cubic Ce₃GaN (Pm3̄m, cubic) / GGA-PBEsol / volume: 21.6 Å³/atom
triclinic Ba₂Se₂S (P1̄, triclinic) / PET-OMat-S (machine-learned potential) / elastic Debye temperature: 194.8 K
orthorhombic LaTaO₄, +3% biaxial strain in (100), no Poisson relaxation / GGA-PBEsol / lowest optical phonon at the zone centre (negative if imaginary): 58.36 cm⁻¹
tetragonal AgAl₃As₂Te₂ (P4̄m2, tetragonal) / r²SCAN / volume: 26.6 Å³/atom